Calculations on the reaction Mo(MeCp)(CO)2(NO) → Mo(MeCp)(CO)(NO)* + CO (Mo(MeCp)(CO)2(NO) = dicarbonyl(methylcyclopentadienyl)(nitrosyl)molybdenum) at a full inhibitor layer of acetylacetone (enol) (bound by Hacac + OH* → C5H7O2* + H2O; 3.6 per nm²), less one molecule per cell, on OH-terminated amorphous Al<sub>2</sub>O<sub>3</sub> (7.2 OH nm⁻²) (1.11 nm² periodic slab, gas held at 10 Pa) with transition-state theory on HSE06-D3(BJ)//r2SCAN+rVV10 (remark: not checked against measurements; one patch of a glass that a learned potential made; the slab has a lower form; with estimated vibrations) yield a log10 of the rate constant of the reaction from the adsorbed state in s⁻¹ (250 °C) of -10.4.
With transition-state theory on optB88-vdW//r2SCAN+rVV10, we obtain for the reaction [C11H19O2]* + Ru(EtCp)2 → EtCp* + [C11H19O2]Ru(EtCp)* (Ru(EtCp)2 = bis(ethylcyclopentadienyl)ruthenium) at a full inhibitor layer of 2,2,6,6-tetramethyl-3,5-heptanedione (enol) (bound by Hthd → C11H19O2* + ½ H2; 1.9 per nm²) on pristine Ru(0001) (1.57 nm² periodic slab, gas held at 10 Pa) (remark: not checked against measurements; from a constrained structure, not a true saddle; with estimated vibrations) a log10 of the rate constant of the reaction from the adsorbed state in s⁻¹ (250 °C) of -47.3.
With transition-state theory on rev-vdW-DF2//r2SCAN+rVV10, we obtain for the reaction [C11H19O2]* + HfCp(NMe2)3 → NMe2* + [C11H19O2]Hf(C5H5)(NMe2)2* (HfCp(NMe2)3 = (cyclopentadienyl)tris(dimethylamido)hafnium) at a full inhibitor layer of 2,2,6,6-tetramethyl-3,5-heptanedione (enol) (bound by Hthd + OH* → C11H19O2* + H2O; 1.7 per nm²) on OH-terminated amorphous HfO<sub>2</sub> (6.7 OH nm⁻²) (1.19 nm² periodic slab, gas held at 10 Pa) (remark: not checked against measurements; from a constrained structure, not a true saddle; one patch of a glass that a learned potential made; with estimated vibrations) a log10 of the rate constant of the reaction from the adsorbed state in s⁻¹ (250 °C) of -37.7.
With transition-state theory on rev-vdW-DF2//r2SCAN+rVV10, we obtain for the reaction Si(OH)(OtBu)3 → C12H27O4Si* + H* (by O-H scission, opening one of the surface's Si-O bonds; Si(OH)(OtBu)3 = tris(tert-butoxy)(hydroxy)silane) on methylated a-SiO<sub>2</sub> representing SiOCH, with surface densities of 2.8 nm⁻² for Si-CH<sub>3</sub> and 1.4 nm⁻² for OH (1.45 nm² periodic slab, gas held at 10 Pa) (remark: this method missed its lab check on sticking probabilities; a lower path may exist; one patch of a glass that a learned potential made; the slab may have a lower form; with estimated vibrations) a log10 of the rate constant of the reaction from the adsorbed state in s⁻¹ (250 °C) of -1.4.